An H atom (neighbours Ga at 1.57 Å (which has 3 O), Zn at 1.88 Å (4 O); nearest O at 2.42 and 2.62 Å) at an O vacancy with one H 3.5 Å away (charge -1; as H on metal; the missing O was bonded to 1 Ga and 3 Zn; the metals nearest to the vacant site are Zn at 1.5 Å, Ga at 1.7 Å, Zn at 2.0 Å, In at 3.3 Å and Ga at 3.5 Å) in amorphous In-Ga-Zn oxide (In:Ga:Zn = 3:2:1) was studied in LAK on r²SCAN geometries (remark: such values missed their lab check, which had only other elements; a learned potential made the glass; metals trap two of the electrons, and in HSE06 such forms are almost never as stable as charge +1), where its C_Q(²H) equals 0.088 MHz and its EFG asymmetry parameter η equals 0.15.
An H atom (of a hydroxyl; nearest O at 1.001 and 1.61 Å; its O has Ga at 1.89 Å (which has 5 O), Ga at 1.89 Å (4 O)) at interstitial H (charge -1; as a hydroxyl; nearest metals Ga at 2.4 Å, Ga at 2.5 Å, Ga at 2.5 Å, Ga at 2.6 Å and Zn at 2.6 Å) in amorphous GaZnO_x (Ga/Zn = 5/1) was studied in LAK on r²SCAN geometries (remark: such values missed their lab check, which had only other elements; a learned potential made the glass; metals trap two of the electrons; includes a lasting rearrangement of the glass), where its C_Q(²H) equals 0.181 MHz and its EFG asymmetry parameter η equals 0.17.
Within DFT (r2SCAN), an H atom (neighbours Ga at 1.57 Å (which has 4 O); nearest O at 2.54 and 2.63 Å) at interstitial H (charge -1; as H on metal; nearest metals Ga at 1.6 Å, Ga at 2.7 Å, Ga at 2.9 Å, Zn at 3.2 Å and Zn at 3.4 Å) in amorphous mixed oxide of indium, gallium and zinc in the atomic proportions 1:2:1 (remark: such values missed their lab check, which had only other elements; a learned potential made the glass; usually not the lowest form at this charge) is found to have a C_Q(²H) of 0.074 MHz and an EFG asymmetry parameter η of 0.06.
An H atom (neighbours Zn at 1.80 Å (which has 3 O), Zn at 1.81 Å (3 O), Zn at 1.89 Å (3 O); nearest O at 2.76 and 2.81 Å) at an O vacancy holding two H (charge +2; as one H on metal and a hydroxyl; the missing O was bonded to 4 Zn; nearest metals Zn at 1.7 Å, Zn at 2.0 Å, Zn at 2.2 Å, Zn at 2.6 Å and In at 3.1 Å) in amorphous InZnO_x (In/Zn = 1/5) was studied in HSE06 on r²SCAN geometries (remark: such values missed their lab check, which had only other elements; a learned potential made the glass; includes a lasting rearrangement of the glass), where its C_Q(²H) equals -0.033 MHz and its EFG asymmetry parameter η equals 0.29.
Within LAK on r²SCAN geometries, an H atom (neighbours Zn at 1.68 Å (which has 3 O), Zn at 1.76 Å (3 O), In at 1.97 Å (3 O); nearest O at 2.74 and 2.74 Å) at an O vacancy with two H 4.3 Å away (charge 0; as two H on metals; the missing O was bonded to 4 In; the metals nearest to the vacant site are In at 2.2 Å, In at 2.7 Å, In at 2.7 Å, In at 2.9 Å and Zn at 3.0 Å) in amorphous InZnO_x (In/Zn = 1/2) (remark: such values missed their lab check, which had only other elements; a learned potential made the glass; includes a lasting rearrangement of the glass) is found to have a C_Q(²H) of -0.055 MHz and an EFG asymmetry parameter η of 0.15.
Within DFT (r2SCAN), an H atom (of a hydroxyl; nearest O at 0.968 and 2.38 Å; its O has In at 2.21 Å (which has 5 O), In at 2.39 Å (5 O), In at 2.41 Å (5 O)) at interstitial H (charge -1; as a hydroxyl; nearest metals In at 2.6 Å, In at 2.7 Å, In at 2.7 Å, In at 2.7 Å and In at 2.7 Å) in amorphous mixed oxide of indium, gallium and zinc in the atomic proportions 4:1:1 (remark: such values missed their lab check, which had only other elements; a learned potential made the glass; the structure isn't a minimum in HSE06; it may ionize in a larger cell; metals trap two of the electrons, and in HSE06 such forms are almost never as stable as charge +1) is found to have a C_Q(²H) of 0.290 MHz and an EFG asymmetry parameter η of 0.02.
An H atom (of a hydroxyl; nearest O at 0.998 and 1.56 Å; its O has In at 2.14 Å (which has 5 O), In at 2.30 Å (5 O), Ga at 2.34 Å (6 O)) at interstitial H (charge -1; as a hydroxyl; nearest metals In at 2.5 Å, In at 2.5 Å, In at 2.5 Å, Ga at 2.9 Å and Ga at 3.1 Å) in amorphous In-Ga oxide (In:Ga = 1:2) was studied in LAK on r²SCAN geometries (remark: such values missed their lab check, which had only other elements; a learned potential made the glass; metals trap two of the electrons, and in HSE06 such forms are almost never as stable as charge +1; includes a lasting rearrangement of the glass), where its C_Q(²H) equals 0.183 MHz and its EFG asymmetry parameter η equals 0.12.
Within LAK on r²SCAN geometries, an H atom (neighbours Zn at 1.68 Å (which has 3 O), Zn at 1.71 Å (3 O), Zn at 2.19 Å (3 O); nearest O at 2.58 and 2.68 Å) at an O vacancy holding two H (charge 0; as two H on metals; the missing O was bonded to 4 Zn; nearest metals Zn at 2.0 Å, Zn at 2.1 Å, Zn at 2.4 Å, Zn at 2.8 Å and Zn at 2.9 Å) in amorphous GaZnO_x (Ga/Zn = 1/5) (remark: such values missed their lab check, which had only other elements; a learned potential made the glass; includes a lasting rearrangement of the glass) is found to have a C_Q(²H) of 0.051 MHz and an EFG asymmetry parameter η of 0.80.
An H atom (of a hydroxyl; nearest O at 1.027 and 1.45 Å; its O has Zn at 1.91 Å (which has 4 O), Zn at 2.03 Å (4 O), Zn at 2.19 Å (5 O)) at interstitial H (charge -1; as a hydroxyl; nearest metals Zn at 2.2 Å, Zn at 2.4 Å, Zn at 2.5 Å, Zn at 2.6 Å and Zn at 2.7 Å) in amorphous GaZnO_x (Ga/Zn = 1/2) was studied in HSE06 on r²SCAN geometries (remark: such values missed their lab check, which had only other elements; a learned potential made the glass; metals trap two of the electrons, and in HSE06 such forms are almost never as stable as charge +1; includes a lasting rearrangement of the glass), where its C_Q(²H) equals 0.133 MHz and its EFG asymmetry parameter η equals 0.17.
An H atom (of a hydroxyl; nearest O at 1.002 and 1.64 Å; its O has Ga at 1.95 Å (which has 4 O), Zn at 1.98 Å (4 O)) at interstitial H (charge +1; as a hydroxyl; nearest metals Ga at 2.3 Å, Zn at 2.3 Å, Zn at 2.7 Å, Ga at 2.8 Å and In at 3.0 Å) in reduced-density amorphous InGaZnO4 (ρ = 5.53 g cm⁻³) was studied in HSE06 on r²SCAN geometries (remark: such values missed their lab check, which had only other elements; a learned potential made the glass), where its C_Q(²H) equals 0.189 MHz and its EFG asymmetry parameter η equals 0.17.
Within DFT (r2SCAN), an H atom (neighbours Zn at 1.76 Å (which has 3 O), Zn at 1.80 Å (3 O), Ga at 2.15 Å (5 O); nearest O at 2.70 and 2.73 Å) at an O vacancy holding two H (charge +2; as one H on metal and a hydroxyl; the missing O was bonded to 1 Ga and 3 Zn; nearest metals Zn at 1.8 Å, Zn at 1.9 Å, Ga at 2.2 Å, Zn at 2.9 Å and Ga at 3.3 Å) in amorphous In-Ga-Zn oxide (In:Ga:Zn = 1:3:2) (remark: such values missed their lab check, which had only other elements; a learned potential made the glass) is found to have a C_Q(²H) of -0.037 MHz and an EFG asymmetry parameter η of 0.21.
Within HSE06 on r²SCAN geometries, an H atom (of a hydroxyl; nearest O at 1.005 and 1.63 Å; its O has In at 2.19 Å (which has 6 O), In at 2.20 Å (6 O), In at 2.32 Å (5 O)) at interstitial H (charge +1; as a hydroxyl; nearest metals Ga at 2.6 Å, Zn at 2.6 Å, In at 2.7 Å, In at 2.7 Å and In at 2.7 Å) in amorphous In-Ga-Zn oxide (In:Ga:Zn = 2:3:1) (remark: such values missed their lab check, which had only other elements; a learned potential made the glass; the structure isn't a minimum in HSE06; includes a lasting rearrangement of the glass) is found to have a C_Q(²H) of 0.179 MHz and an EFG asymmetry parameter η of 0.06.
An H atom (neighbours In at 1.85 Å (which has 4 O), Zn at 1.87 Å (4 O), In at 2.34 Å (3 O); nearest O at 2.42 and 2.47 Å) at an O vacancy with one H 3.6 Å away (charge -1; as H on metal; the missing O was bonded to 3 In and 1 Zn; the metals nearest to the vacant site are In at 1.7 Å, In at 2.0 Å, In at 2.3 Å, In at 3.5 Å and In at 3.9 Å) in amorphous mixed oxide of indium, gallium and zinc in the atomic proportions 10:1:1 was studied in HSE06 on r²SCAN geometries (remark: such values missed their lab check, which had only other elements; a learned potential made the glass; it may ionize in a larger cell; metals trap two of the electrons, and in HSE06 such forms are almost never as stable as charge +1), where its C_Q(²H) equals -0.038 MHz and its EFG asymmetry parameter η equals 0.81.
Within HSE06 on r²SCAN geometries, an H atom (neighbours In at 1.80 Å (which has 5 O), In at 2.03 Å (5 O); nearest O at 2.66 and 2.69 Å) at an O vacancy holding one H (charge -1; as H on metal; the missing O was bonded to 2 In and 2 Ga; nearest metals In at 1.9 Å, Ga at 2.1 Å, In at 2.2 Å, Ga at 2.3 Å and Ga at 3.4 Å) in amorphous In-Ga oxide (In:Ga = 2:1) (remark: such values missed their lab check, which had only other elements; a learned potential made the glass; it may ionize in a larger cell; metals trap two of the electrons, and in HSE06 such forms are almost never as stable as charge +1; includes a lasting rearrangement of the glass) is found to have a C_Q(²H) of 0.076 MHz and an EFG asymmetry parameter η of 0.07.
An H atom (neighbours Ga at 1.65 Å (which has 4 O), In at 1.94 Å (5 O); nearest O at 2.35 and 2.48 Å; H at 2.05 Å) at an O vacancy holding two H (charge 0; as two H on metals; the missing O was bonded to 2 In and 2 Ga; nearest metals Ga at 2.2 Å, Ga at 2.2 Å, In at 2.3 Å, In at 2.8 Å and In at 3.4 Å) in amorphous InGaO_x (In/Ga = 1/1) was studied in HSE06 on r²SCAN geometries (remark: such values missed their lab check, which had only other elements; a learned potential made the glass), where its C_Q(²H) equals 0.051 MHz and its EFG asymmetry parameter η equals 0.83.
Within LAK on r²SCAN geometries, an H atom (neighbours Ga at 1.58 Å (which has 4 O), Ga at 1.93 Å (4 O); nearest O at 2.26 and 2.34 Å) at interstitial H (charge -1; as H on metal; nearest metals Ga at 1.6 Å, Ga at 1.9 Å, Ga at 2.6 Å, Ga at 2.9 Å and Ga at 3.0 Å) in amorphous InGaO_x (In/Ga = 1/5) (remark: such values missed their lab check, which had only other elements; a learned potential made the glass; usually not the lowest form at this charge) is found to have a C_Q(²H) of 0.071 MHz and an EFG asymmetry parameter η of 0.50.
An H atom (neighbours In at 1.91 Å (which has 5 O), In at 1.94 Å (5 O); nearest O at 2.67 and 2.80 Å) at interstitial H (charge -1; as H on metal; nearest metals In at 1.9 Å, In at 1.9 Å, In at 3.2 Å, In at 3.2 Å and In at 3.5 Å) in amorphous InZnO_x (In/Zn = 5/1) was studied in LAK on r²SCAN geometries (remark: such values missed their lab check, which had only other elements; a learned potential made the glass; usually not the lowest form at this charge; includes a lasting rearrangement of the glass), where its C_Q(²H) equals 0.059 MHz and its EFG asymmetry parameter η equals 0.17.
Within DFT (r2SCAN), an H atom (neighbours Ga at 1.72 Å (which has 4 O), Zn at 1.73 Å (3 O); nearest O at 2.58 and 2.60 Å; H at 2.18 Å) at an O vacancy holding two H (charge 0; as two H on metals; the missing O was bonded to 2 Ga and 1 Zn; nearest metals Ga at 1.7 Å, Zn at 1.8 Å, Ga at 2.1 Å, Ga at 3.0 Å and Ga at 3.3 Å) in amorphous GaZnO_x (Ga/Zn = 2/1) (remark: such values missed their lab check, which had only other elements; a learned potential made the glass) is found to have a C_Q(²H) of 0.053 MHz and an EFG asymmetry parameter η of 0.38.
Within HSE06 on r²SCAN geometries, an H atom (of a hydroxyl; nearest O at 0.975 and 1.91 Å; its O has In at 2.09 Å (which has 6 O), Zn at 2.12 Å (4 O), In at 2.34 Å (5 O)) at interstitial H (charge -1; as a hydroxyl; nearest metals Zn at 2.4 Å, In at 2.4 Å, Zn at 2.4 Å, In at 2.5 Å and Zn at 2.9 Å) in amorphous mixed oxide of indium, gallium and zinc in the atomic proportions 5:1:6 (remark: such values missed their lab check, which had only other elements; a learned potential made the glass; the structure isn't a minimum in HSE06; it may ionize in a larger cell; metals trap two of the electrons, and in HSE06 such forms are almost never as stable as charge +1) is found to have a C_Q(²H) of 0.268 MHz and an EFG asymmetry parameter η of 0.01.
Within HSE06 on r²SCAN geometries, an H atom (of a hydroxyl; nearest O at 0.975 and 2.03 Å; its O has Zn at 2.20 Å (which has 5 O), In at 2.25 Å (6 O), In at 2.32 Å (5 O), In at 2.46 Å (6 O)) at interstitial H (charge +1; as a hydroxyl; nearest metals Zn at 2.6 Å, In at 2.6 Å, In at 2.7 Å, In at 2.7 Å and In at 2.8 Å) in amorphous mixed oxide of indium, gallium and zinc in the atomic proportions 5:1:3 (remark: such values missed their lab check, which had only other elements; a learned potential made the glass) is found to have a C_Q(²H) of 0.265 MHz and an EFG asymmetry parameter η of 0.01.
Within HSE06 on r²SCAN geometries, an H atom (neighbours Ga at 1.76 Å (which has 3 O), Ga at 1.77 Å (3 O); nearest O at 2.67 and 2.69 Å) at an O vacancy holding one H (charge +1; as H on metal; the missing O was bonded to 3 Ga; nearest metals Ga at 1.8 Å, Ga at 2.0 Å, Ga at 2.5 Å, Ga at 3.4 Å and In at 3.6 Å) in amorphous mixed oxide of indium, gallium and zinc in the atomic proportions 1:4:1 (remark: such values missed their lab check, which had only other elements; a learned potential made the glass) is found to have a C_Q(²H) of 0.060 MHz and an EFG asymmetry parameter η of 0.41.
Within DFT (r2SCAN), an H atom (of a hydroxyl; nearest O at 1.005 and 1.64 Å; its O has In at 2.20 Å (which has 5 O), Zn at 2.26 Å (5 O), In at 2.40 Å (6 O)) at interstitial H (charge +1; as a hydroxyl; nearest metals In at 2.5 Å, In at 2.6 Å, Ga at 2.6 Å, Zn at 2.7 Å and In at 2.7 Å) in amorphous mixed oxide of indium, gallium and zinc in the atomic proportions 2:1:3 (remark: such values missed their lab check, which had only other elements; a learned potential made the glass) is found to have a C_Q(²H) of 0.179 MHz and an EFG asymmetry parameter η of 0.06.
Within HSE06 on r²SCAN geometries, an H atom (neighbours Zn at 1.60 Å (which has 2 O), Zn at 1.71 Å (4 O); nearest O at 2.57 and 2.73 Å) at an O vacancy with one H 3.0 Å away (charge -1; as H on metal; the missing O was bonded to 1 In and 2 Zn; the metals nearest to the vacant site are In at 1.5 Å, Zn at 1.7 Å, Zn at 2.6 Å, Ga at 3.1 Å and Zn at 3.1 Å) in amorphous In-Ga-Zn oxide (In:Ga:Zn = 1:1:4) (remark: such values missed their lab check, which had only other elements; a learned potential made the glass; metals trap two of the electrons, and in HSE06 such forms are almost never as stable as charge +1) is found to have a C_Q(²H) of 0.077 MHz and an EFG asymmetry parameter η of 0.31.
An H atom (neighbours Ga at 1.54 Å (which has 3 O); nearest O at 2.37 and 2.38 Å) at an O vacancy with one H 3.4 Å away (charge -1; as H on metal; the missing O was bonded to 2 In, 1 Ga and 1 Zn; the metals nearest to the vacant site are In at 1.9 Å, In at 1.9 Å, In at 2.5 Å, Zn at 2.5 Å and Ga at 3.3 Å) in amorphous In-Ga-Zn oxide (In:Ga:Zn = 3:1:1) was studied in DFT (r2SCAN) (remark: such values missed their lab check, which had only other elements; a learned potential made the glass; metals trap two of the electrons, and in HSE06 such forms are almost never as stable as charge +1), where its C_Q(²H) equals 0.080 MHz and its EFG asymmetry parameter η equals 0.10.